DFT results

a Σ17(334) grain boundary in W with Cl in hole 1 and Cl in hole 3 and its tight atom taken out
functional: PET-MAD (a learned potential)
average segregation energy per defect: -2.90 eV
boundary energy γ: -0.692 J/m^2
grain boundary excess volume: 1.29 Å

Σ3(112) boundary in molybdenum containing an interstitial oxygen impurity at site 2
functional: PET-MAD (a learned potential)
average segregation energy per defect: -2.18 eV
boundary energy γ: -2.27 J/m^2
grain boundary excess volume: 0.492 Å